Computed values

Within r2SCAN, a film of crystalline Hf3NbC4 on a-Al2O3, interfacial oxygen 2 nm⁻² (remark: a learned potential made the glass; this method failed its lab check) is found to have an effective work function of 5.358 eV. NiSi2 on BeTe(001) was studied in r2SCAN with HSE06 band edges (remark: this method failed a lab check: a barrier's change between two contacts on one III–V crystal; this method failed a lab check: a barrier's change between two nitrides or other such compounds on Si or Ge), where its electron barrier equals 1.42 eV and its hole barrier equals 0.99 eV. Within r2SCAN+rVV10, P63/m Ti3Se4(10-10) on Fm-3m HfO2(110) (remark: this method failed a lab check: work of separation) is found to have a work of separation of 1.70 J/m². Within r2SCAN+rVV10, Pm-3m BaNbO3(100) on Pbam PbZrO3(001) (remark: this method failed a lab check: work of separation) is found to have a work of separation of 2.55 J/m². the β-Al0.5Ga1.5O3–β-Al1.5In0.25Ga0.25O3 heterointerface on β-Al1.5In0.25Ga0.25O3(010) was studied in a dielectric-dependent hybrid + SOC, where its electron barrier from the first layer into the second equals 0.442 eV, its calculated first layer's gap equals 5.617 eV and its calculated second layer's gap equals 6.358 eV. Within r2SCAN, ScNi on diamond(001) is found to have an interface energy of 2.67 J/m². Within r2SCAN+rVV10, Hf3Se2 in bilayer form (remark: this method failed a lab check: work of separation) is found to have a work of separation of 0.499 J/m². Within r2SCAN+rVV10 with HSE06 band edges, the Co(0001)–ZrO2(101) (tetragonal zirconia type) interface is found to have an electron barrier of 1.96 eV.